Simulation summary

VSiO3 (space group C2/c), (001) surface, 9.9 Å film by r2SCAN+D3(BJ)-ATM (remark: not the ground state) → net moment 0.5 μB per atom
CaPtGe (space group P31m, trigonal), substitutional arsenic on the germanium site, 1 in 9 by PBEsol → substitution energy -0.1 eV
Bi2SSeI2, substitutional chlorine on the iodine site (site 2 of 2) in a sheet, 1 in 12 by HISS (remark: doubtful) → ionization potential 6.9 eV
Au6AgIn2, (100) surface slab, about 9 Å thick, with Sn for the outermost In by BEEF-vdW → density of states within about 0.2 eV of the Fermi level 0.357 states/eV per atom